DFT results

compound; space group; theory; computed E_gap [eV]
Ge3V; Pm-3n, #223; GGA-PBEsol; 0.0
CdH2InN; P-6m2, #187; rev-vdW-DF2; 0.0